Simulation summary

Formula; Space group; Case; expt.; Functional; Result
Al6N5P; P3m1, #156; (0001) biaxial strain, ε = +2%; -; PET-MAD-S 1.6 (machine-learned potential); volume per atom 12.0 Å^3/atom
LiRuIn2; Fm-3m; +3% biaxial strain in the (110) plane; -; WC; "density of electronic states g(E) within roughly 0.2 eV on either side of the Fermi level 0.511 states/eV per atom; mean magnitude of the group velocity on the Fermi surface 6.232 10⁵ m/s"
NbPtSe2Te2; P2/m; -; -; PBE+D3(BJ); "shortest bond length from Te to its first coordination sphere 2.695 angstrom; first-shell Te bond distance (max.) 2.773 angstrom"
AlB2N3; Cm, #8; (001) biaxial strain, ε = +1.2%; -; rev-vdW-DF2; "first-shell Al bond distance (max.) 1.990 angstrom; (001) out-of-plane strain -1.155 %"
TiNbSi2; Pmm2, #25; -; -; PBE; ΔH_f -0.45 eV per atom
Cu2ScAlO4; P-6m2, #187; -; -; MACE-MPA-0 (machine-learned potential); volume per atom 11.7 Å^3/atom
manganous oxide; Pmc21, #26; -; MnO (Fm-3m): ordered moment 5 μB (for Mn, neutron diffraction); r²SCAN; maximum local spin moment 4.277 μ_B
Na3Li2F5; R-3m; +1.5% uniaxial strain along [0001]; -; PET-MAD-S 1.6 (machine-learned potential); volume per atom 10.6 Å^3/atom